| Compound | Space group | System | Theory | Result |
|---|---|---|---|---|
| IrCoAl2 | - | (110) surface slab, thickness ≈ 8 Å, Ni substituted for the outermost Al | PBEsol | ⟨d_NN⟩ 2.436 Å; out-of-plane distance between the outermost atoms 6.130 Å; first-neighbor distance from a substitutional site to the film's host atoms 2.421 Å |
| Li2Zn(11-20) slab | R3m | 7.1 Å thin film | PBE | ⟨d_NN⟩ 2.667 Å; z_max − z_min of the slab's atomic positions 6.913 Å; minimum atomic pair distance r_min 2.646 Å |
| half-Heusler TiPtGe(110) slab | - | 10.5 Å thin film | PBEsol | ⟨d_NN⟩ 2.511 Å; z_max − z_min of the slab's atomic positions 8.382 Å; minimum atomic pair distance r_min 2.468 Å |
| ordered CdS0.8Se0.2(11-20) slab | R3m | 6.2 Å thin film | PBEsol | ⟨d_NN⟩ 2.487 Å; z_max − z_min of the slab's atomic positions 4.731 Å; minimum atomic pair distance r_min 2.451 Å |
| α-HfNBr | - | ultrathin sheet, 2-layer | PBE+D3(BJ) | ⟨d_NN⟩ 2.333 Å; out-of-plane distance between the outermost atoms 14.53 Å; mean interlayer spacing ⟨d⟩ 8.639 Å |
| Cu | - | (001) surface slab, thickness ≈ 7 Å, Sb substituted for the outermost Cu | PBEsol | ⟨d_NN⟩ 2.525 Å; out-of-plane distance between the outermost atoms 6.528 Å; first-neighbor distance from a substitutional site to the film's host atoms 2.975 Å |
| NaBiSe2(001) slab | Fd-3m | 12.1 Å thin film | PBE | ⟨d_NN⟩ 2.867 Å; z_max − z_min of the slab's atomic positions 9.222 Å; minimum atomic pair distance r_min 2.765 Å |
| rock-salt TiN(110) slab | Fm-3m | 7.4 Å thin film | PBEsol | ⟨d_NN⟩ 2.010 Å; z_max − z_min of the slab's atomic positions 5.872 Å; minimum atomic pair distance r_min 1.963 Å |
| BiSbSeTe2 | R3m | ultrathin sheet, 3-layer | rev-vdW-DF2 | ⟨d_NN⟩ 3.034 Å; out-of-plane distance between the outermost atoms 27.30 Å; mean interlayer spacing ⟨d⟩ 10.06 Å |
| In5N2As3(11-20) slab | R3m | 7.9 Å thin film | PBEsol | ⟨d_NN⟩ 2.316 Å; z_max − z_min of the slab's atomic positions 7.238 Å; minimum atomic pair distance r_min 2.086 Å |
| WTiO4(100) slab | Pmn2_1 | 4.3 Å thin film | r2SCAN | ⟨d_NN⟩ 1.838 Å; z_max − z_min of the slab's atomic positions 4.800 Å; minimum atomic pair distance r_min 1.731 Å |
| Bi2Sc3InSb2Te12 | - | sheet | PBE | ⟨d_NN⟩ 2.944 Å; out-of-plane distance between the outermost atoms 7.310 Å; lattice constant a 8.544 Å; b lattice parameter 15.03 Å; average nearest-neighbor distance around In (CN = 6) 3.069 Å; average nearest-neighbor distance around Sc (CN = 6) 2.971 Å |